Simulation summary

Compound & Space group & Case & Theory & Remark & Result \\
\hline
hydroxylated (101) face of α-cristobalite (SiO2) bearing 4.9 Q³ silanols per nm² & - & etch step (*O)3SiF + HF(g) + H2O(g) → (*O)2SiF2 + *OH + H2O(g) (HF breaking the Si-O back bond, with H2O as the proton's relay; biaxially strained by -4%), 1.50 nm² cell & RPBE//r2SCAN+rVV10 & not checked against measurements; a better way to the gas may need less & desorption energy of the gaseous product 0.01 eV \\
single interstitial La atom in a-ZrSiO4 & - & charge +3, mean over cells' lowest sites & r2SCAN & this method missed its lab check; a learned potential made the glass & distance from La to its nearest atom 2.31 Å \\
hexagonal gallium nitride & - & defect pair of a S-for-N substitution and a Fe-for-Ga substitution, charge +1, spin 5/2, about C3v symmetry, nucleus: N with 4 Ga at 1.96 to 1.98 Å, 2.79 Å from the atom with the most spin & HSE06 & - & net p spin on the atom (in its PAW sphere) 0.018 electrons \\
α-Al2O3 & R-3c & Mg on Al's site next to Zr on Al's site, charge -1, spin 1/2, about C1 symmetry & PBEsol on HSE06 geometries & - & net spin on all the Al atoms 0.04 electrons; net spin on all the Mg atoms 0.01 electrons; net spin on all the O atoms 0.29 electrons; net spin on all the Zr atoms 0.66 electrons \\
4L-MoSe2 (AbA BcB AbA BaB) & - & sites lettered from the bottom, anions in capitals & optB86b-vdW & not checked against measurements; sensitive to the choice of valence shells & interlayer binding energy (per interface) 25.10 meV/Å² \\
monoclinic HfO2 & P21/c & In on Hf's site next to Lu on Hf's site, net spin 0 μB at charge 0 and 1 μB at charge -1 & HISS & one charge is never the lowest (negative U); one vibration describes it poorly; such values missed their lab check & effective phonon energy (charge 0, along the 0/-1 configuration coordinate) 84 meV; Huang Rhys factor (charge -1, from the geometry of charge 0) 150; effective phonon energy (charge -1, along the 0/-1 configuration coordinate) 30 meV \\
Cl interstitial in amorphous InGaZnO4 (cooling rate 3 K/ps) & - & charge -1, as a chloride ion, with Cl bonded to Ga at 2.41 Å, Zn at 2.42 Å & r2SCAN & a learned potential made the glass & highest harmonic wavenumber of the defect's atoms, with the host held 248 cm-1; Bader charge of that Cl -0.69 e \\
a Si vacancy near the interface of Al2O3 on Si(001) & - & 0.2 Å into the Si from interface 1, the upper (001) face of Si against Al2O3, at a site bonded to 2 O + 2 Si, Fermi level at the VBM of Si, against Si & HISS & one site in one model; includes a wider rearrangement of the stack; not converged with the cell's size; not checked against measurements & formation energy (charge -1) 3.19 eV \\
freestanding (001)-oriented monoclinic HfO2 (P21/c) thin film with a thickness of 6 cation layers & - & 2×1 cell, bare, doped with 1 Nb for Hf and 1 N for O per 53 Å² cell, dopants in the second cation layer & r2SCAN+rVV10 & not checked against measurements & mean effective coordination number of Nb 5.2; mean bond length of Nb 2.005 Å; mean Bader charge of Nb 2.73 e; mean number of cations bound to N 4; mean bond length of N 2.180 Å; mean Bader charge of N -1.58 e \\
atomic H on Me-amd/Ru(0001) (1.9 Me-amd per nm²) & - & 1.59 nm² cell, Me-amd: N,N'-dimethylacetamidinate & optB88-vdW//rev-vdW-DF2 & the same calculation in rev-vdW-DF2 missed its lab check on clean surfaces; the clean surface's cell may differ in width & change in adsorption energy from the clean surface (positive if weaker) -0.02 eV \\
amorphous Y2O3 & - & reaction Y-O + HCl → Y-Cl + H-O of one molecule with one Y-O bond, at one 2.23 Å bond picked as typical, with the attacked Y bonded to 6 O, and the leaving O to 4 Y at angles of 104°, 110° and 115° to the bond, in the product & r2SCAN+rVV10 & a learned potential made the glass; other bonds change too; the molecule falls apart with no barrier; the attacked bond doesn't fully break & distance from the attacked Y to the leaving O 2.39 Å; distance from the attacked Y to the molecule's Cl 3.15 Å; distance from the molecule's Cl to the transferred H 3.40 Å; distance from the leaving O to the transferred H 0.99 Å \\
gas-phase ion-pair formation e⁻ + Ge(OH)(iPr-amd) → Ge(iPr-amd)⁺ + OH⁻ + e⁻ & - & iPr-amd: N,N'-diisopropylacetamidinato & PBE0-D3(BJ)//ωB97X-D3(BJ) & not checked against measurements & thermochemical threshold energy at 0 K 7.97 eV \\
Rh & Fm-3m & C-F pair (interstitial C and F off-centre on a vacant Rh site), 108-site supercell, 4.62 Å apart, sharing no host neighbours, C beside 6 Rh, F beside 3 Rh & RPBE on rescaled r2SCAN geometries & not checked against measurements; may include binding to the vacancy beside F & binding energy (positive if they attract) 0.036 eV \\
cubic indium oxide & - & defect pair of a Mo-for-In substitution and a C-for-O substitution, in its lowest form at each charge & HSE06 & not checked against measurements & lowest principal value of the elastic dipole (positive if it expands the crystal) (charge +1, Fermi level at the valence band top) -3.8 eV; middle principal value of the elastic dipole (positive if it expands the crystal) (charge +1, Fermi level at the valence band top) -2.2 eV; highest principal value of the elastic dipole (positive if it expands the crystal) (charge +1, Fermi level at the valence band top) 0.0 eV \\
4H-SiC & P63mc & C on Si's site next to P on Si's site, 4H polytype, charge -1, on the Si site with 4 C at 1.88 to 1.89 Å & r2SCAN & such values missed their lab check & initial-state C 1s binding-energy shift from the perfect crystal (one atom 1.5 Å from the defect's centre) -1.25 eV; initial-state C 1s binding-energy shift from the perfect crystal (one atom 1.9 Å from the defect's centre) 1.32 eV; initial-state C 1s binding-energy shift from the perfect crystal (mean over 2 atoms 2.1 Å from the defect's centre) 0.12 eV; initial-state C 1s binding-energy shift from the perfect crystal (mean over 2 atoms 2.5 Å from the defect's centre) 0.36 eV; initial-state Si 2p binding-energy shift from the perfect crystal (mean over 2 atoms 2.8 Å from the defect's centre) -0.65 eV; initial-state C 1s binding-energy shift from the perfect crystal (one atom 2.9 Å from the defect's centre) 0.10 eV \\
amorphous InZnO_x (In/Zn = 1/3) & - & O atom (bonded to 1 In and 4 Zn; 2.77 Å from the defect) at an O vacancy holding one H (charge -1; as H on metal; the missing O was bonded to 1 In and 3 Zn; nearest metals Zn at 1.9 Å, Zn at 2.0 Å, Zn at 2.1 Å, In at 2.2 Å and Zn at 3.1 Å) & r2SCAN & such values missed their lab check; a learned potential made the glass; it may ionize in a larger cell; metals trap two of the electrons, and in HSE06 such forms are almost never as stable as charge +1 & quadrupole coupling C_Q of ¹⁷O -1.68 MHz; field-gradient asymmetry η 0.78 \\
a-InGaZnO (In:Ga:Zn = 1:2:1) & - & Ga atom (bonded to 4 O; 3.09 Å from the defect) at interstitial H (charge -1; as a hydroxyl; nearest metals Zn at 2.2 Å, Ga at 2.2 Å, In at 2.7 Å, Zn at 2.8 Å and Ga at 3.1 Å) & r2SCAN & such values missed their lab check; a learned potential made the glass; metals trap two of the electrons, and in HSE06 such forms are almost never as stable as charge +1 & quadrupole coupling C_Q of ⁷¹Ga 8.8 MHz; field-gradient asymmetry η 0.78 \\
amorphous InGaO_x (In/Ga = 1/5) & - & O atom (of those within 4 Å) whose 1s level changes most at an O vacancy (charge +2) & r2SCAN ΔSCF & not checked against measurements; a learned potential made the glass; without the cell's charged background, about 0.2 eV higher per unit of positive charge; some sites aren't minima in HSE06; most sites include a lasting rearrangement of the glass & core-level O 1s binding-energy shift (relative to its element's mean in the defect-free film, mean over the 6 sites where it's bonded to 1 In and 2 Ga) 0.25 eV \\
uncovered (110) face of molybdenum & - & Cl atom (bonded to 3 Mo of the surface) of reacted WOCl4 (split into Cl3OW (on Mo) and Cl (on Mo)), coverage 0.89 per nm² & RPBE ΔSCF on r2SCAN+rVV10 geometries & not checked against measurements; other products may be lower & core-level Cl 2p3/2 binding-energy shift (relative to Cl bonded to W in gaseous WOCl4, after adding the adsorbate-free surface's work function) -2.06 eV \\
hydroxyl-covered anatase TiO2(001) with a terminal OH density of 4.7 × 10¹⁴ cm⁻² & - & surface O atom (bonded to Ti, and to Si of the adsorbate; accepting an H bond from O; 0.1 Å above the adsorbate-free surface's top heavy atom) beside the adsorbed product of the step O-H* + Si2Cl6 → O-Si(SiCl3)Cl2* + HCl (SiCl3 = trichlorosilyl), coverage 0.78 per nm² & r2SCAN on r2SCAN+rVV10 geometries & the real surface's full reconstruction is left out; the product may have lower forms & Bader charge of O (ground state) -1.42 e; Bader charge of O (with the core hole, counting its charge) -0.85 e \\
H3PO4-mediated splitting of the Hf–O bond in the Hf(OSiH3)2(OH)-OSiH3 cluster model of hafnium silicate in aqueous media & - & 3 further explicit waters, etchant at 1 mol/L, a path on which the metal first binds the new group & ωB97M-V/SMD//B3LYP-D4 & this method missed its lab check; the metal has fewer neighbors than in many solids, so may react far more easily than its film; the metal may hold too few waters; ωB97M-V's barriers on metals are below measured ones; forms with a further bridge, which can be much lower, were left out & Gibbs energy barrier at 25 °C (largest rise from the reactants or any minimum reached first) 57.0 kJ/mol; log10 of the Eyring rate per bond in s⁻¹ (25 °C, 1 mol/L of etchant) 2.8 \\
O vacancy close to the o-Hf0.5Zr0.5O2(100)/a-Al2O3 heterointerface & - & 2.8 Å into the orthorhombic Hf0.5Zr0.5O2 from interface 2, at a site bonded to 2 Hf + 2 Zr & HSE06 & one site in one model; this method missed its lab check & vertical level above valence band of orthorhombic Hf0.5Zr0.5O2 (charge -2 to -1) 4.71 eV; relaxation energy after the vertical transition (charge -2 to -1) 0.75 eV; mass-weighted displacement ΔQ between the charge states (-1/-2) 2.3 amu^½ Å \\
HfZrO4 & P-1 & Pt on Zr's site, an ordered alloy & DD-RSH-CAM & spin-orbit coupling matters here, and is left out; less sure for a partly filled d or f shell; the carriers may be the host's own; a charge may not be stable & transition level above valence band (+2/+1) 1.15 eV; transition level below conduction band (+2/+1) 5.38 eV \\
m-zirconia & - & Pd-for-Zr substitution, net spin 1 μB at charge -1 and 0 μB at charge -2, in a metastable form at charge -2 & DD-r2SCAN & a lower electronic state was found & mass-weighted displacement ΔQ between the charge states (-1/-2) 2.14 amu^½ Å; largest displacement of an atom between the charge states (-1/-2) 0.27 Å \\
gas-phase dissociative electron attachment e⁻ + LaH(OEt)2 → La(OEt)2 + H⁻ & - & - & B2GP-PLYP-D3(BJ)//ωB97X-D3(BJ) & not checked against measurements & thermochemical threshold energy at 0 K 2.14 eV \\
amorphous HfO2 on amorphous InGa3Zn2O8 & - & O atom (bonded to 1 Ga at 1.82 Å and 2 Zn at 1.84 to 1.93 Å; 4.4 Å from the defect's centre; 1.3 Å into the amorphous InGa3Zn2O8 from the interface) at an O vacancy with added N (charge -1; 1.0 Å into the amorphous HfO2 from the interface) in a stack & r2SCAN ΔSCF on HSE06 geometries & atoms' shifts narrowly missed their lab check; one small model of the interface & core-level O 1s binding-energy shift (relative to the mean line inside the amorphous InGa3Zn2O8 without the defect) -1.10 eV \\
Si3Ge (space group P-4m2) in which Sn replaces 1.04% of the Si atoms (3.8×10²⁰ cm⁻³) & - & ordered alloy, periodic array of neutral dopants, site beside 2 Si and 2 Ge, at the undoped r2SCAN lattice, site symmetry mm2, no spin-orbit coupling & r2SCAN & not checked against measurements; another form is close in energy, and other methods may prefer it & band velocity relative to the undoped band's (corrected for the array's band folding, conduction band, at the level that one electron per dopant would reach) 1; spectral weight kept by the unfolded band (conduction band, at the level that one electron per dopant would reach) 99 %; share of the band on Sn (conduction band, at the level that one electron per dopant would reach) 0.8 %; share of the band on the replaced atom before doping (conduction band, at the level that one electron per dopant would reach) 0.7 % \\
rhodium aluminide (RhAl) & Pm-3m & vacancy-mediated Bi diffusion, on Rh's site, paired with a vacancy of Rh & PBEsol on r2SCAN geometries & not checked against measurements; may not be converged with the cell's size & solute-vacancy binding energy (positive if they attract) 0.39 eV \\
cyclo[CH(SiCl3)CHCHCHCH]* → (Cp)* + SiCl3* on the Sc/Si-terminated ScSi(010) surface (axes c < a < b) & - & - & rev-vdW-DF2 & not checked against measurements & reaction energy (each species adsorbed separately) -2.30 eV \\
cobalt diffusion along the CSL heterointerface of Cu(111) and N-terminated TaN(0001) in the WC structure & - & matched at 4:3 surface cells, rotated by 30°, TaN strained by -0.6% and -0.6% & r2SCAN & this method missed its lab check; an idealized interface & energy of the substitutional Co above the most stable state of Co there 0.00 eV; energy of the pair of substitutional Co and a vacancy on Cu sites above the most stable state of Co there 0.39 eV \\
N(CH3)2 ligand loss from adsorbed Al(N(CH3)2)2, Al(N(CH3)2)2* → Al(N(CH3)2)* + N(CH3)2*, on the Al-terminated Ni2Al3(10-11) surface & - & - & harmonic transition-state theory on r2SCAN+rVV10//rev-vdW-DF2 & the same calculation in rev-vdW-DF2 missed its lab check on barriers & log10 of the forward rate constant in s⁻¹ (200 °C) 5.1; log10 of the forward rate constant in s⁻¹ (300 °C) 6.7; log10 of the forward rate constant in s⁻¹ (400 °C) 7.8; log10 of the backward rate constant in s⁻¹ (300 °C, per site at unit coverages) 5.4 \\
amorphous GaZnO_x (Ga/Zn = 2/1) & - & Ga atom (bonded to 4 O; 2.75 Å from the defect) at interstitial H (charge +1; as a hydroxyl; nearest metals Zn at 2.3 Å, Ga at 2.4 Å, Zn at 2.5 Å, Ga at 2.7 Å and Ga at 3.2 Å) & r2SCAN & not checked against measurements; a learned potential made the glass; includes a lasting rearrangement of the glass; without the cell's charged background, about 0.2 eV higher per unit of positive charge; with the core hole its sign may differ & initial-state Ga 1s binding-energy shift (relative to its element's mean in the defect-free film) -0.02 eV; initial-state Ga 1s binding-energy shift (relative to the same atom without the defect) 0.05 eV \\